Calculated properties

## 1T-CoTe₂, atomically thin sheet, 3-layer
vdW-DF-C09 results
E_vac − E_F: 4.84 eV

## ordered W₀.₂₅Mo₀.₇₅(010) surface in Cmmm, t_film = 8.9 Å
PBE results
E_vac − E_F: 4.67 eV